Calculated properties

When Cs4Ag2BiSb (cesium silver bismuth antimonide) [Amm2] is calculated with r²SCAN+rVV10, the average net Bader charge per Cs atom is 0.69 e, the average net Bader charge per Ag atom is -0.34 e, the average net Bader charge per Bi atom is -1.01 e and the average net Bader charge per Sb atom is -1.05 e. We ran r²SCAN+rVV10 on Ag7SbTe6 [R3] and found that its average net Bader charge per Ag atom is 0.15 e, its average net Bader charge per Sb atom is 0.62 e and its average net Bader charge per Te atom is -0.28 e. We ran r²SCAN+rVV10 on In4Ga2Bi3 [P-1] and found that its average net Bader charge per In atom is 0.16 e, its average net Bader charge per Ga atom is -0.04 e and its average net Bader charge per Bi atom is -0.19 e. When Mg3ZnAl3Ge2 (magnesium zinc aluminum germanide) [P-62m] is calculated with r²SCAN, the average net Bader charge per Mg atom is 1.59 e, the average net Bader charge per Zn atom is -2.24 e, the average net Bader charge per Al atom is 0.94 e and the average net Bader charge per Ge atom is -2.67 e. When RbTl3Pa2Se6 (rubidium thallium protactinium selenide) [C2/m] is calculated with r²SCAN+rVV10, the average net Bader charge per Rb atom is 0.78 e, the average net Bader charge per Tl atom is 0.56 e, the average net Bader charge per Pa atom is 2.07 e and the average net Bader charge per Se atom is -1.10 e. We ran r²SCAN+rVV10 on BaSnS3 [Cmcm] and found that its average net Bader charge per Ba atom is 1.47 e, its average net Bader charge per Sn atom is 1.68 e and its average net Bader charge per S atom is -1.05 e. When ZrZnIn intermetallic [P63/mmc] is calculated with r²SCAN, the average net Bader charge per Zr atom is 1.18 e, the average net Bader charge per Zn atom is -0.50 e and the average net Bader charge per In atom is -0.68 e. When CaBi2PtO6 (calcium bismuth platinum oxide) [R3] is calculated with r²SCAN, the average net Bader charge per Ca atom is 1.57 e, the average net Bader charge per Bi atom is 1.89 e, the average net Bader charge per Pt atom is 1.60 e and the average net Bader charge per O atom is -1.16 e. When MoPt2 intermetallic [Immm] is calculated with r²SCAN, the average net Bader charge per Mo atom is 1.09 e and the average net Bader charge per Pt atom is -0.54 e. When ScFeSi2 [Pbam] is calculated with r²SCAN, the average net Bader charge per Sc atom is 1.49 e, the average net Bader charge per Fe atom is -0.29 e and the average net Bader charge per Si atom is -0.60 e. When Fe2RhPt5 [Pbam] is calculated with r²SCAN, the average net Bader charge per Fe atom is 1.01 e, the average net Bader charge per Rh atom is -0.03 e and the average net Bader charge per Pt atom is -0.40 e. We ran r²SCAN+U on KMnAlF6 [Pnma] and found that its average net Bader charge per K atom is 0.92 e, its average net Bader charge per Mn atom is 1.66 e, its average net Bader charge per Al atom is 2.64 e and its average net Bader charge per F atom is -0.87 e. When Ac3N2Cl3 [Cmcm] is calculated with r²SCAN+rVV10, the average net Bader charge per Ac atom is 2.04 e, the average net Bader charge per N atom is -1.83 e and the average net Bader charge per Cl atom is -0.82 e. When Li5RuO6 (lithium ruthenium oxide) [C2/m] is calculated with r²SCAN, the average net Bader charge per Li atom is 0.90 e, the average net Bader charge per Ru atom is 2.35 e and the average net Bader charge per O atom is -1.14 e. We ran r²SCAN+rVV10 on half-Heusler yttrium platinum bismuth and found that its average net Bader charge per Y atom is 1.75 e, its average net Bader charge per Pt atom is -1.55 e and its average net Bader charge per Bi atom is -0.20 e. We ran r²SCAN+rVV10 on CsPb2InCl8 (cesium lead indium chloride) [P-1] and found that its average net Bader charge per Cs atom is 0.88 e, its average net Bader charge per Pb atom is 1.35 e, its average net Bader charge per In atom is 1.73 e and its average net Bader charge per Cl atom is -0.66 e. We ran r²SCAN on NaLi2Ru6O12 [P-6] and found that its average net Bader charge per Na atom is 0.90 e, its average net Bader charge per Li atom is 0.91 e, its average net Bader charge per Ru atom is 1.64 e and its average net Bader charge per O atom is -1.05 e. We ran r²SCAN on Fr3(B12H12)Br [R-3m] and found that its average net Bader charge per Fr atom is 0.88 e, its average net Bader charge per B atom is 0.50 e, its average net Bader charge per H atom is -0.66 e and its average net Bader charge per Br atom is -0.83 e. When PaPu2F12 (protactinium plutonium fluoride) [C2/m] is calculated with r²SCAN+U, the average net Bader charge per Pa atom is 3.37 e, the average net Bader charge per Pu atom is 2.67 e and the average net Bader charge per F atom is -0.73 e. We ran r²SCAN on Y2GaSnGe [Pmmn] and found that its average net Bader charge per Y atom is 1.58 e, its average net Bader charge per Ga atom is -1.07 e, its average net Bader charge per Sn atom is -0.67 e and its average net Bader charge per Ge atom is -1.42 e. When YIrSn3 [I4mm] is calculated with r²SCAN, the average net Bader charge per Y atom is 1.71 e, the average net Bader charge per Ir atom is -1.53 e and the average net Bader charge per Sn atom is -0.06 e. We ran r²SCAN+rVV10 on Rb2Li2US4 (rubidium lithium uranium sulfide) [C2/m] and found that its average net Bader charge per Rb atom is 0.81 e, its average net Bader charge per Li atom is 0.87 e, its average net Bader charge per U atom is 2.11 e and its average net Bader charge per S atom is -1.37 e. We ran r²SCAN+U+rVV10 on Tl6Fe3Br14 [P1] and found that its average net Bader charge per Tl atom is 0.70 e, its average net Bader charge per Fe atom is 1.36 e and its average net Bader charge per Br atom is -0.59 e. We ran r²SCAN+rVV10 on ordered CeTe0.5Se1.5 [Pma2] and found that its average net Bader charge per Ce atom is 1.77 e, its average net Bader charge per Te atom is -0.34 e and its average net Bader charge per Se atom is -1.07 e.